Computed values

LDA gives Pca2₁ Hf<sub>0.5</sub>Zr<sub>0.5</sub>O<sub>2</sub> with 6.25% Ce on the cation sites ((111) film at 0% biaxial strain, one quasi-random Hf15Zr15Ce2O64 cell, uniform polarization reversal with the polar and spacer layers swapping roles) (remark: the same calculation in r2SCAN+rVV10 missed its lab check; real films switch at far lower fields) an E<sub>c</sub>,int from the path's maximum slope, forward direction of 12.0 MV/cm and an E<sub>c</sub> (intrinsic, max. path slope, backward) of 11.9 MV/cm.
RPBE + defect scattering theory gives TiSi<sub>2</sub> (space group Fddd, #70) (with a the shortest axis and c the longest) (remark: not checked against measurements) an off-stoichiometry residual resistivity coefficient per at.% Ti excess, for Ti atoms occupying Si sites at low defect concentration of 27.2 uOhm cm.
HSE06 predicts that a Si dangling bond (backed by two N and one O) with added O near the interface of SiO2 on Si3N4 (0.7 Å into the amorphous Si3N4 from interface 2) (remark: one site in one model; shallow levels aren't counted; a lower structure may be missing; the passivant also bonds to other atoms; probably a metastable form) has a q at E<sub>F</sub> = E<sub>CBM</sub> of amorphous Si<sub>3</sub>N<sub>4</sub> of -1 e.
PBEsol (partly with r2SCAN force constants) + T-matrix and Boltzmann transport gives a Br atom occupying an O lattice site in B1 MgO (charge +1, no free-carrier scattering, 1e20 defects/cm³) (remark: the same calculation in r2SCAN missed its lab check on dopants that give free carriers; the defect's scattering is probably a little low) an average phonon-defect scattering rate at 2 THz due to force-constant changes only of 0.20 ns⁻¹, an average phonon-defect scattering rate at 3 THz due to force-constant changes only of 1.4 ns⁻¹, an average phonon-defect scattering rate at 4 THz due to force-constant changes only of 5.9 ns⁻¹, an average phonon-defect scattering rate at 6 THz due to force-constant changes only of 96 ns⁻¹, an average phonon-defect scattering rate at 8 THz due to force-constant changes only of 190 ns⁻¹ and an average phonon-defect scattering rate at 12 THz due to force-constant changes only of 240 ns⁻¹.